When tetragonal Sr2Zn3Al5 [#115] (biaxial ε_∥ = +1.5%, (110) plane) is calculated with LAK, the computed band gap is 0.0 eV.
When hexagonal MgVN2 [#194] is calculated with AM05, the magnetic moment is 0.1 μB/atom.
When MgGeAs2 [I-42d] (at 0.5 GPa) is calculated with HSE, the computed direct gap E_g,dir is 1.593 eV and the hole conductivity effective mass (directional harmonic mean) is 0.207 m_e.
We ran r²SCAN on rhombohedral TcAuF6 [#148] and found that its formation energy per atom is -1.7 eV/atom.
We ran TM on monoclinic WMo2CrC4 [#8] (remark: doubtful: it includes the strain energy of another functional's geometry) and found that its E − E(Pmm2 order, 44% unlike pairs) is 3.010 meV per atom.
When orthorhombic Sr3NbN3 [#63] is calculated with PET-OMat-S (machine-learned potential) (remark: without LO-TO splitting), the highest phonon wavenumber at q = 0 (without LO–TO splitting) is 727 1/cm.
When trigonal Hg3Cd5S7Se [#156] is calculated with Stillinger-Weber (force field), the bulk modulus B_0 is 63 GPa.
We ran TM on orthorhombic Ni3Cu3Sn2 [#47] and found that its computed band gap is 0.0 eV.